Calculated properties

Compound; Space group; System; Functional; Density of states within about 0.2 eV of the Fermi level [states/eV per atom]
Zr₃AgZn₂; P4/mmm, No. 123; +1.6% biaxial strain in the (001) plane; rev-vdW-DF2; 0.738
TiZrMoSi₆; P2, No. 3; -; DFT-HSE06; 0.209